Computed values

Task: estimate the DFT (PBE) result for Co2Ni2Si3Ge [Pm].
Answer: average nearest-neighbor distance around Ni (CN = 10) 2.515 Å